{"formula": "tetragonal copper gallium diselenide (110)/tetragonal copper indium sulfide (110) heterojunction", "xc": "hybrid DFT (HSE06)", "remark": "this method missed its lab check", "conduction offset (film less substrate) [eV]": 0.42}
{"formula": "cubic aluminum arsenide (110)/cubic aluminum phosphide (110) heterojunction", "xc": "hybrid DFT (HSE06)", "remark": "this method missed its lab check", "conduction offset (film less substrate) [eV]": 0.41}